Compound, Symmetry, System, Functional, E_vac − E_VBM [eV]
CdSi₇P₂, No. 119, (001) surface, r2SCAN, 3.69
PbCdTe2, I-42d, (102) surface, r2SCAN, 4.89
BeGa₂O₄, No. 11, (101̄) surface, r2SCAN, 6.67
cubic CdO₂, No. 205, (100) surface, PBEsol, 4.72
HfTiO4, Pbcn, (110) surface, r2SCAN, 7.04
HgCdTe2, R3m, (11-20) surface, r2SCAN, 5.27
Be₂GeN₂, No. 36, (110) surface, r2SCAN, 5.23
NaNbSb₂O₆, No. 205, (100) surface, r2SCAN+U, 5.84
MgGeAs2, Pna21, (010) surface, r2SCAN, 5.34
NaInO₂, No. 166, (101̄4) surface, r2SCAN, 5.27
GeI2, R-3m, (0001) surface, r2SCAN+rVV10, 5.97
Na2HfF6, P-3m1, (11-21) surface, r2SCAN, 9.04